Simulation summary

GGA-PBEsol run on Cu2 Ge1 Mn1 Se4 in Pmn21, neutral V_Ge center, pure-element reservoirs, 32-atom supercell finished: energy of formation = 1.63 eV
GGA-PBEsol run on pyrochlore Lu2Ir2O7, neutral Lu_Ir center, pure-element reservoirs, 44-atom supercell finished: energy of formation = -6.15 eV
OFR2 run on α-tungsten, Bi_W center, 1/32 substitution finished: near-Fermi-level density of states (DOS, window half-width ≈ 0.4 eV) = 0.486 states/eV per atom
HSE run on Bi1 Co1 La3 in I4/mcm, (100) surface plane, 3.7-Å-thick slab (remark: doubtful: it includes the strain energy of another functional's geometry) finished: γ_surf = 0.85 J m⁻²
HSE12+SOC run on ZrAuGa, (110) film, about 13 Å thick (remark: doubtful: so small a gap may close between the k-points) finished: calculated E_gap = 0.02 eV
HSE run on CaZn2Si2 in I4/mmm, As substituting for Si, 1 in 10 finished: substitution energy = -0.13 eV
TM run on Co1 Ni3 Pt3 in Imm2 finished: magnetic moment per atom = 0.73 Bohr magnetons per atom
HSEsol run on Ge1 O6 Sc1 Ta1 in P42nm finished: calculated lowest direct bandgap = 3.991 eV
r²SCAN run on AgTeCl2F4 in I4/mmm (remark: doubtful: the cell and its end members may not have kept one structure) finished: mixing energy relative to AgTeF6 and AgTeCl6 in the Fm-3m structure = -14.02 meV atom⁻¹
DSH+SOC run on In1 Na5 O4 in Pmmn finished: calculated widest gap in the density of states around EF = 5.286 eV, calculated E_gap (HOMO-LUMO) = 5.286 eV
BLYP run on Al6 Ir5 Rh1 in Cmmm, (010) surface plane, 19.0-Å-thick slab (remark: doubtful: it includes the strain energy of another functional's geometry) finished: γ_surf = 1.08 J m⁻²
HSE run on L12 TiRh3, W_Ti center, 1/8 substitution finished: substitution energy = 1.21 eV